Computed values

When cubic MoBaO3 is calculated with HISS, the volume is 12.8 Å³ per atom.